## CdI2-type hafnium diselenide, under +1.8% shear between [1-100] and [11-20]
r²SCAN+rVV10 results
total energy per atom referenced to zero strain: 1.310 meV/atom
shear stress: 0.922 GPa

## CaRuO4 (I41/a), -0.5% biaxial strain in the (001) plane
PBEsol+SOC results
magnetic moment per atom: 0.00 μB per atom

## Mo-Ru-Ni compound Mo2RuNi (I4/mmm)
MACE-MPA-0 (machine-learned potential) results
θD from elastic constants: 427.9 K

## Ba-Pd-Ag-Zn compound BaPdAgZn (R3m)
MACE-MPA-0 (machine-learned potential) results
stiffness matrix element C44: 12.47 GPa
polycrystalline Poisson's ratio ν (Hill average): 0.310
polycrystalline longitudinal sound velocity: 3.040 km s⁻¹
speed of sound (shear waves, polycrystal): 1.595 km s⁻¹
θD from elastic constants: 180.2 K

## hafnium telluride (Hf3Te2) (I4/mmm)
r²SCAN+rVV10 results
density of states within about 0.2 eV of the Fermi energy: 0.432 states/eV per atom

## Ca3SeC3 (P-6m2)
rev-vdW-DF2 results
orientationally averaged effective hole mass (harmonic average): 0.634 m0

## titanium zirconium nitride (TiZr3N4) (Pmmm)
SOGGA11 results
cell volume per atom: 11.3 Å^3/atom

## Mg2HfO4 (Fd-3m), at 12 GPa
PBEsol results
lowest optical phonon frequency at Γ (imaginary shown as negative): 130.0 cm^-1
directionally averaged lattice thermal conductivity κL at room temperature: 21.75 W/(m K)
lattice thermal conductivity (κxx + κyy + κzz)/3 at room temperature with one isotope per element: 22.18 W/(m K)

## CaTaVO6 (Cm)
r2SCAN results
remark: doubtful
CBM effective mass: 2.77 m0

## In4NAs3 (P3m1), lattice parameters set to In4NP3 values
PBEsol results
remark: without LO-TO splitting
highest-frequency Γ mode without LO–TO splitting: 522 cm^-1

## La6SbPSe4 (C2/m), lattice parameters set to La6AsPSe4 values
PET-OMat-S (machine-learned potential) results
lowest optical phonon frequency at Γ (imaginary shown as negative): 76.17 cm^-1

## Ti3CuAl2 (P3m1)
PET-OMAD-S (machine-learned potential) results
stiffness matrix element C44: 40.13 GPa
polycrystalline Poisson's ratio ν (Hill average): 0.352